First-principles data

KAuI₃ (P2₁/c) by DFT-HSE06 → theoretical direct band gap 0.89 eV